Computed values

| crystal | symmetry | case | method | remark | result | experimental value |
|---|---|---|---|---|---|---|
| Zn4Te3Se | P-43m | - | DFT (PBEsol) | - | hole mass (harmonic mean over directions) 0.182 m_e; shear modulus (Hill average) 24.64 GPa; Young's modulus (Hill average) 64.04 GPa; elastic constant C11 74.21 GPa; elastic constant C12 42.72 GPa | - |
| LaYCu2Sb4 | P4mm | - | SevenNet-l3i5 (machine-learned potential) | - | lowest optical phonon at the zone centre (negative if imaginary) 36.70 cm⁻¹ | - |
| RhO<sub>2</sub> | - | atomically thin sheet, +2% biaxial strain in its plane | DFT (PBEsol) | - | mean distance to the nearest neighbour 1.998 Å; height between the outermost atoms 1.765 Å; shortest distance from O to its first shell of neighbours 1.998 Å; longest distance from O to its first shell of neighbours 1.998 Å | - |
| CuNi | P-6m2 | at 5 GPa | DFT (PBE) | - | lattice constant a 2.488 Å; lattice constant c 4.133 Å; density 9.158 g/cm³; mean distance to the nearest neighbour 2.488 Å; shortest distance from Ni to its first shell of neighbours 2.488 Å; longest distance from Ni to its first shell of neighbours 2.517 Å | - |
| WTe<sub>2</sub> | - | atomically thin sheet | DFT (r2SCAN) | - | calculated band gap 1.11 eV | - |
| CsNa<sub>2</sub>CuTe<sub>2</sub> | P4mm | - | DFT (PBEsol) | - | lowest optical phonon at the zone centre (negative if imaginary) -59.49 cm⁻¹ | - |
| orthorhombic WP<sub>2</sub> | - | +3.6% shear strain between [010] and [001] | DFT (PBEsol) | - | density of states within about 0.2 eV of the Fermi level 0.184 states/eV per atom; energy relative to the unstrained cell 9.589 meV/atom; shear stress 5.864 GPa | - |
| VSeTe | P-3m1 | - | PBE+D3(BJ) | - | net moment 0.29 μB per atom | - |
| YAlO<sub>3</sub> | R-3c | - | DFT (LDA) | doubtful: it includes the strain energy of another functional's geometry | energy of formation -3.71 eV per atom | YAlO3 (perovskite, Pnma): formation enthalpy -1813.4 kJ/mol (298 K) |
| PtMn | P4/mmm | +1.5% shear strain between [100] and [001] | DFT (PBEsol) | - | density of states within about 0.4 eV of the Fermi level 0.524 states/eV per atom; largest spin moment on one atom 3.545 μB | unstrained PtMn (P4/mmm): ordered moment 4.3 μB (for Mn, atomically ordered) |
| CPb<sub>3</sub> | P-4m2 | - | DFT (PBEsol) | - | lattice constant a 3.563 Å; lattice constant c 8.472 Å; density 9.784 g/cm³; mean distance to the nearest neighbour 2.537 Å; shortest distance from C to its first shell of neighbours 2.267 Å; longest distance from C to its first shell of neighbours 2.267 Å | - |
| Mo<sub>3</sub>WS<sub>5</sub>Se<sub>3</sub> | P3m1 | - | PBE+D3(BJ) | - | volume 18.2 Å³ per atom | - |
| Ga<sub>3</sub>YN<sub>4</sub> | P-43m | on the lattice of Ga3InN4 | DFT (PBEsol) | - | bulk modulus 189 GPa | - |
| Sc<sub>3</sub>In<sub>2</sub>AlN<sub>6</sub> | P3m1 | - | AM05 | - | hole mass (harmonic mean over directions) 0.856 m_e | - |
| TiMoCN | Cm | -1.2% biaxial strain in the (001) plane | DFT (LDA) | - | calculated band gap 0.00 eV | - |
| ordered Sn<sub>0.5</sub>Si<sub>0.5</sub>O<sub>2</sub> | Cmmm | -1.6% biaxial strain in the (100) plane | DFT (LDA) | - | energy relative to the unstrained cell 9.109 meV/atom; mean in-plane stress, positive in tension -9.722 GPa | - |
| Rb<sub>2</sub>Ge<sub>2</sub>Cl<sub>3</sub>Br<sub>3</sub> | P-4m2 | on the lattice of Cs2Ge2Cl3Br3 | rSCAN | - | calculated band gap 0.68 eV | - |
| P-Cu<sub>2</sub>WS<sub>4</sub> | - | +3% biaxial strain in the (001) plane, other dimensions held | PBE0 | - | calculated smallest direct gap 3.324 eV | - |
| ScY2AlO6 | R3 | - | SevenNet-l3i5 (machine-learned potential) | - | bulk modulus 161 GPa | - |
| VMoSe<sub>2</sub>Te<sub>2</sub> | P3m1 | on the lattice of TaMoSe2Te2 | PBE+D3(BJ) | - | net moment 0.14 μB per atom | - |
| In5PAs4 | I-4 | -2% uniaxial strain along [100] | DFT (PBE) | - | energy relative to the unstrained cell 1.830 meV/atom; uniaxial stress, positive in tension -1.003 GPa | - |
| ordered InTe<sub>0.5</sub>Se<sub>0.5</sub> | P-6m2 | - | hybrid DFT (HSE06) | - | calculated smallest direct gap 0.697 eV | - |
| HfSeTe | - | atomically thin sheet, +1.2% biaxial strain in its plane | DFT (PBE) | - | mean distance to the nearest neighbour 2.764 Å; height between the outermost atoms 3.296 Å; shortest distance from Se to its first shell of neighbours 2.690 Å; longest distance from Se to its first shell of neighbours 2.690 Å | - |
| In<sub>3</sub>Te<sub>2</sub>S | P-3m1 | -0.75% biaxial strain in the (0001) plane | MACE-MPA-0 (machine-learned potential) | - | volume 28.1 Å³ per atom | - |
| AlCl₃ | C2/m, #12 | - | PBE+D3(BJ) | - | shortest distance from Cl to its first shell of neighbours 2.330 Å; longest distance from Cl to its first shell of neighbours 2.332 Å | - |
| Cs<sub>2</sub>NaGaCl<sub>6</sub> | P4/mmm | - | DFT (PBEsol) | - | calculated band gap 0.77 eV | - |
| Sn<sub>3</sub>SSe<sub>4</sub>Te | P3m1 | - | DFT (r2SCAN) | - | density of states within about 0.2 eV of the Fermi level 0.149 states/eV per atom | - |
| Sn<sub>2</sub>CO<sub>2</sub> | I-4m2 | at 6 GPa | HSE06@PBE | - | calculated band gap 1.60 eV | - |
| h-BN | P63/mmc | +1.5% shear strain between [11-20] and [1-100] | rev-vdW-DF2 | - | mean distance to the nearest neighbour 1.444 Å; shortest distance from N to its first shell of neighbours 1.444 Å; longest distance from N to its first shell of neighbours 1.455 Å | - |
| WSe<sub>2</sub> | Pnma | on the lattice of WTe2 | rVV10 | - | mean distance to the nearest neighbour 2.613 Å; mean distance from the Se site to its 3 nearest neighbours 2.661 Å | - |
| ordered Mg<sub>0.5</sub>Zn<sub>0.5</sub>O | R-3m | +0.75% biaxial strain in the (0001) plane | SevenNet-l3i5 (machine-learned potential) | - | energy relative to the unstrained cell 1.071 meV/atom; mean in-plane stress, positive in tension 2.294 GPa | - |
| In2Ga2SeTe3 | Fmm2 | at 3 GPa | DFT (PBE) | - | volume 27.2 Å³ per atom | - |